First-principles data

| compound | space group | case | functional | remark | result |
|---|---|---|---|---|---|
| Ruddlesden-Popper Sr2ZrO4 | I4/mmm | +1% uniaxial strain along [110], other dimensions held | GGA-PBEsol | - | energy relative to the unstrained cell 0.872 meV/atom; uniaxial stress, positive in tension 2.031 GPa |
| ordered ZnSe0.5Te0.5 | P3m1, trigonal | - | GGA-PBEsol | - | hole mass (harmonic mean over directions) 0.210 m_e; shear modulus (Hill average) 25.46 GPa; Young's modulus (Hill average) 66.46 GPa; elastic constant C11 92.66 GPa; elastic constant C12 42.15 GPa |
| CdHgZnTe3 | P3m1, trigonal | - | PBE+D3(BJ) | - | formation energy -0.2 eV/atom |
| ideal β-cristobalite germanium oxide | - | - | r²SCAN | doubtful | hole mass (harmonic mean over directions) 1.953 m_e |
| Ta2CrC3 | Immm, orthorhombic | -1% (001) biaxial strain | GGA-PBEsol | - | longest distance from Ta to its first shell of neighbours 2.231 Å; strain normal to the (001) plane 0.721 % |
| TiMoSe4 | P-6m2, hexagonal | - | LDA | doubtful: it includes the strain energy of another functional's geometry | formation energy -0.8 eV/atom |
| ordered Si0.5Ge0.25Sn0.25 | P-4m2, tetragonal | +2.4% (001) biaxial strain | LAK | - | lowest optical phonon at the zone centre (negative if imaginary) 100.9 cm⁻¹ |
| Ga3Al3As5Sb | Cm, monoclinic | +1% (001) biaxial strain | GGA-PBE | - | hole mass (harmonic mean over directions) 0.105 m_e; energy relative to the unstrained cell 2.073 meV/atom; mean in-plane stress, positive in tension 1.347 GPa |
| ScAlN2 | P4/mmm | +0.8% biaxial strain in the (110) plane | GGA-PBE | - | volume 10 Å³/atom |
| ZrSi2O6 | C222, orthorhombic | - | AM05 | - | mean electron effective mass 0.67 m_e |
| SrPbRu2O6 | P4/mmm | - | GGA-PBE | doubtful | density of states within about 0.2 eV of the Fermi level 0.461 states/eV per atom; largest spin moment on one atom 1.268 μB |
| HfTa3C2N2 | P3m1, trigonal | -2.4% [0001] uniaxial strain, lateral dimensions fixed | GGA-PBE | - | density of states within about 0.2 eV of the Fermi level 0.392 states/eV per atom; energy relative to the unstrained cell 13.12 meV/atom; uniaxial stress, positive in tension -15.72 GPa |
| ordered Sn0.125Si0.875C | P3m1, trigonal | - | PET-OMat-S (machine-learned potential) | - | bulk modulus 190 GPa |
| Eu2CrGa8 | P4/mmm | - | PBE+U | - | volume 21 Å³/atom |
| Ga2S2Se | P-3m1 | - | PBE+D3(BJ) | - | density 4.173 g/cm³; mean distance to the nearest neighbour 2.318 Å; lattice constant a 3.680 Å; lattice constant c 9.585 Å; mean distance from the Ga site to its 4 nearest neighbours 2.338 Å |
| YGa2Al3N6 | Cm, monoclinic | - | PET-MAD-S 1.6 (machine-learned potential) | - | bulk modulus 179 GPa |